Simulation summary

amorphous oxide of Ga and Zn in the atomic ratio 1:2, O atom (bonded to 3 Zn; 3.14 Å from the defect) at an O vacancy holding one H (charge +1; as H on metal; the missing O was bonded to 1 Ga and 3 Zn; nearest metals Zn at 1.8 Å, Zn at 1.9 Å, Zn at 2.8 Å, Ga at 3.0 Å and Zn at 3.2 Å) by HSE06 on r2SCAN geometries (remark: such values missed their lab check; a learned potential made the glass; includes a lasting rearrangement of the glass; the sign means little, as η is near 1) → ¹⁷O NMR quadrupolar coupling parameter C_Q 4.21 MHz
amorphous oxide of Ga and Zn in the atomic ratio 2:1, O atom (bonded to 2 Ga and 1 Zn; 2.82 Å from the defect) at an O vacancy (charge +2; the missing O was bonded to 2 Ga and 1 Zn; nearest metals Zn at 1.7 Å, Ga at 2.2 Å, Ga at 2.6 Å, Ga at 3.1 Å and Zn at 3.1 Å) by LAK on r2SCAN geometries (remark: such values missed their lab check; a learned potential made the glass; includes a lasting rearrangement of the glass) → ¹⁷O NMR quadrupolar coupling parameter C_Q 5.59 MHz
amorphous indium gallium zinc oxide with an atomic ratio of In:Ga:Zn = 3:2:1, O atom (bonded to 1 In, 1 Ga and 1 Zn; 3.50 Å from the defect) at an O vacancy (charge +2; the missing O was bonded to 1 In and 2 Ga; nearest metals Ga at 1.9 Å, Ga at 2.1 Å, In at 2.1 Å, In at 3.3 Å and Ga at 3.5 Å) by HSE06 on r2SCAN geometries (remark: such values missed their lab check; a learned potential made the glass; includes a lasting rearrangement of the glass) → ¹⁷O NMR quadrupolar coupling parameter C_Q 4.52 MHz
amorphous indium gallium zinc oxide with an atomic ratio of In:Ga:Zn = 1:4:1, O atom (bonded to 1 In and 2 Ga; 2.94 Å from the defect) at interstitial H (charge +1; as a hydroxyl; nearest metals Ga at 2.4 Å, Zn at 2.5 Å, In at 2.6 Å, In at 2.8 Å and Zn at 3.4 Å) by LAK on r2SCAN geometries (remark: such values missed their lab check; a learned potential made the glass) → ¹⁷O NMR quadrupolar coupling parameter C_Q 4.50 MHz